DFT results

- CH$_{3}$CH$_{2}$I* dissociation to C$_{2}$H$_{5}$* + I* on C$_{6}$H$_{6}$/Mo(110) with 1.7 C$_{6}$H$_{6}$ species/nm², surface cell area 1.75 nm²: harmonic transition-state theory on rev-vdW-DF2 (remark: this method missed its lab check on clean surfaces' barriers; any barrier to entering the layer is left out; further bonds break past the saddle) log10 of the unblocked reaction probability per gas-surface encounter at 300 °C (no blocking by the layer) 0.0